Simulation summary

Calculations on In vacancy with added H near the amorphous HfO<sub>2</sub>/amorphous In<sub>2</sub>O<sub>3</sub> interface (3.0 Å into the amorphous In2O3 from interface 1) with TASK (remark: one site in one model; the glass itself may hold the carrier; includes a wider rearrangement of the stack; a broken-symmetry spin state; its depth differs with its charge; the same calculation in HSE06 missed its lab check) yield a (+3/0) charge transition level above the VBM of amorphous In<sub>2</sub>O<sub>3</sub> of 0.04 eV.